First-principles data

Formula & Symmetry & Case & Method & Remark & Result & expt. \\
\hline
GaSb & Fm-3m, no. 225 & - & PET-MAD-S 1.6 (machine-learned potential) & - & G_VRH 22.44 GPa; isotropic Young's modulus in the Voigt–Reuss–Hill (VRH) scheme 59.22 GPa; C11 135.2 GPa; C12 14.60 GPa; C44 9.88 GPa; Poisson's ratio (Hill) 0.320 & GaSb (cubic, F-43m): Young's modulus = 76 GPa (298 K); GaSb (zincblende, F-43m): shear modulus = 35.4 GPa (isotropic polycrystal average), Poisson's ratio = 0.31 \\
C3H20N4O10 & Fmm2, no. 42 & under an applied pressure of 4 GPa & optB86b-vdW & - & theoretical smallest valence-to-conduction band gap at the same k-point 5.394 eV & - \\
Pt3Se8Sn & C2/m, no. 12 & - & r2SCAN+D3(BJ) & - & formation energy from the elements -0.46 eV atom⁻¹ & - \\
KYIn2Cl6 & R3 & +1.5% shear strain between [1-100] and [0001] & DD-RSH-CAM & - & theoretical smallest valence-to-conduction band gap at the same k-point 5.938 eV & - \\
AgS2Sc & P3m1, no. 156 & - & PBEsol & - & theoretical E_gap 1.34 eV & - \\
CuS2Sc4Se & P2/m, no. 10 & - & PBEsol & - & DOS within ~0.2 eV of EF 0.603 states/eV per atom & - \\
CoFe4Ti & F-43m, no. 216 & - & vdW-DF2 & doubtful & magnetic moment 1.35 μB/atom & - \\
BaSr2RuSb2O6 & P3m1 & +1% biaxial strain in the (0001) plane & PBEsol & - & DOS within ~0.4 eV of EF 0.380 states/eV per atom; E_strain 1.840 meV atom⁻¹; direction-averaged in-plane stress σip (positive for tension) 1.981 GPa & - \\
B2 AgCd & - & (001) plane strained biaxially by +0.75% & PET-OMat-S (machine-learned potential) & - & E_strain 0.112 meV atom⁻¹; direction-averaged in-plane stress σip (positive for tension) 0.130 GPa & - \\
Al6Ru2Ta & Fmmm, no. 69 & - & PBEsol+DMFT & - & highest long-lived on-site d-electron moment in the paramagnetic (PM) phase 0.093 Bohr magnetons; largest instantaneous d-shell magnetic moment 1.418 Bohr magnetons; quasiparticle mass enhancement factor m*/mb 1.040 & - \\
Hf5PbSe8 & C2/m, no. 12 & (100) biaxial strain, ε∥ = +2%, ε⊥ = 0 & r2SCAN+rVV10 & - & mean nearest-neighbor separation 2.712 angstrom; smallest first-neighbour distance of selenium 2.641 angstrom; longest Se–X distance (X = first-shell neighbor) 3.125 angstrom & - \\
ClEuF & P4/nmm, no. 129 & +2% uniaxial deformation along [001] & MACE-MPA-0 (machine-learned potential) & - & mean atomic volume 19.2 Å³ per atom & - \\
cubic SbTi3 & - & (001) plane strained biaxially by -2.4% & revTPSS & - & theoretical E_gap 0.00 eV & unstrained SbTi3 (A15, Pm-3n): band gap = 0 eV (a metal, no gap) \\
BiIn2N & P4/nmm, no. 129 & using the La2NBi cell parameters & MS0 & - & DOS within ~0.2 eV of EF 0.605 states/eV per atom & - \\
RhCo3 & P-6m2 & - & PET-OMat-S (machine-learned potential) & - & formation energy from the elements 0.04 eV atom⁻¹ & - \\
Cl6KNaSr2 & R3, no. 146 & - & HSE06 & - & effective mass of electrons 0.44 mₑ & - \\
AgAlY & Pnma, no. 62 & - & r2SCAN & - & S-wave velocity of the polycrystalline material 2.830 km s⁻¹; Debye characteristic temperature from elastic data 337.2 K & - \\
Cu2PdSc2 & I4/mmm, no. 139 & - & HISS & - & DOS within ~0.2 eV of EF 0.375 states/eV per atom & - \\
MgMnSe2 & P4/mmm & at 10 GPa & PBEsol & not the ground state & lattice parameter a 3.638 angstrom; cell length c 15.47 angstrom; density 5.769 g/cm³; mean nearest-neighbor separation 2.542 angstrom; smallest first-neighbour distance of manganese 2.511 angstrom; longest Mn–X distance (X = first-shell neighbor) 2.573 angstrom & - \\
Ca2O8Zr3 & C2/m, no. 12 & - & mBJ & - & theoretical smallest valence-to-conduction band gap at the same k-point 4.941 eV & - \\
MoS6W2 & P-6m2, no. 187 & - & optB88-vdW & - & theoretical E_gap 0.94 eV & - \\
InMgPd6 & P4/mmm, no. 123 & - & PBEsol & - & bulk modulus B0 162 GPa & - \\
Ag2BeGeSTe3 & P1, no. 1 & - & r2SCAN & - & mean atomic volume 26.2 Å³ per atom & - \\
C19Cr2Fe3O19Sb2 & P-1, no. 2 & -3% uniaxial deformation along [010] & rev-vdW-DF2 & doubtful & orientationally averaged effective hole mass (harmonic average) 3.906 mₑ & - \\